crystal & case & theory & remark & result \\
\hline
reaction step from MoF$_6$* and BH$_2$* to MoF$_5$* and BH$_2$F* on the Mo(110) facet & - & RPBE//rev-vdW-DF2 & this method puts whole depositions too far uphill; an adsorbed state has a lower form, perhaps behind a barrier & reaction energy at infinite separation of the adsorbed species -1.43 eV \\
near-interfacial V_Si center in a Si$_3$N$_4$-on-Si(001) stack & 1.1 Å into the Si from interface 2, at a site bonded to 2 N + 2 Si, Fermi level at the VBM of Si, against Si & r2SCAN & one site in one model; includes a wider rearrangement of the stack; not converged with the cell's size; not checked against measurements & formation energy of the defect with charge q = +1 3.44 eV \\
rutile TiO2 with 2 Sc for Ti and 1 O vacancy in 8 formula units & lowest arrangement found, (101) film clamped to the lattice of SnO2, space group P1 & PBEsol & not checked against measurements & wavenumber of the lowest-lying optic mode at the Brillouin-zone centre (23-atom cell, no LO–TO splitting) 70 1/cm; highest optical phonon frequency at q = 0 (23-atom cell, no non-analytical correction) 808 1/cm \\
(2×2)-O_hcp/Ru(0001) at θ_O = 0.25 & Cl atom (bonded to 3 Ru of the surface) of reacted SOCl2 (split into OS (on Ru) and 2 × Cl (on Ru)), adsorbed at a surface density of 0.99 × 10¹⁴ per cm² & RPBE ΔSCF on r2SCAN+rVV10 geometries & not checked against measurements; other products may be lower & Cl 2p3/2 XPS chemical shift referenced to Cl bonded to S in the free SOCl$_2$ molecule after addition of the adsorbate-free surface's work function -2.80 eV \\
wurtzite AlN with B on 4.17% of the cation sites and Y on 4.17% of the cation sites & stress-free, one quasi-random Al44B2Y2N48 cell & r2SCAN+rVV10 & this method missed its lab check & optical dielectric constant normal to the c-axis 4.38; ε$_{zz}$^∞ (z ∥ c) 4.54 \\
an isolated pair of neutral Se and Bi atoms & lowest electronic state found, the interaction energy over the bare nuclei's repulsion & scalar-relativistic r2SCAN & not checked against measurements; lacks spin-orbit coupling, which matters here & screening function at r = 1.8 Å 0.000252; screening function at r = 2 Å -2.39e-06; screening function at r = 2.2 Å -0.000127 \\
Hf$_{0.5}$Zr$_{0.5}$O$_2$ (polar orthorhombic Pca2₁) doped with La on 6.25% of the cation sublattice and charge-balanced by vacancies on 1.56% of O sites & 0 GPa, Hf$_{15}$Zr$_{15}$La$_2$O$_{63}$ quasirandom supercell, single configuration & PBEsol & not checked against measurements & Hill average of the bulk modulus, K$_H$ 198 GPa; shear modulus G (VRH) 97 GPa \\
gas-phase dissociative electron attachment e⁻ + SbH2(SiMe3) → SbH(SiMe3)⁻ + H & - & r2SCAN-D4//ωB97X-D3(BJ) & not checked against measurements & thermochemical onset at 0 K 1.22 eV \\